{"formula": "am-InGaZnO₄", "case": "O atom (bonded to 2 In, 1 Ga and 1 Zn; to 1 In, 1 Ga and 1 Zn without the defect; 3.60 Å from the defect) at an O vacancy holding one H (charge +1; as H on metal; the missing O was bonded to 1 In, 1 Ga and 2 Zn; nearest metals Ga at 2.0 Å, Zn at 2.2 Å, Zn at 2.4 Å, In at 3.0 Å and Ga at 3.1 Å)", "xc": "HSE06 on r²SCAN geometries", "remark": "such values missed their lab check; a learned potential made the glass; the sign means little, as η is near 1", "quadrupole coupling C_Q of ¹⁷O [MHz]": -2.76}
{"formula": "non-crystalline In–Ga–Zn oxide with [In]:[Ga]:[Zn] = 2:3:1", "case": "O atom (bonded to 1 In and 3 Ga; 3.35 Å from the defect) at interstitial H (charge +1; as a hydroxyl; nearest metals Ga at 2.4 Å, In at 2.4 Å, Zn at 2.5 Å, Ga at 2.6 Å and Ga at 2.9 Å)", "xc": "r2SCAN", "remark": "such values missed their lab check; a learned potential made the glass", "quadrupole coupling C_Q of ¹⁷O [MHz]": 3.48, "field-gradient asymmetry η": 0.61}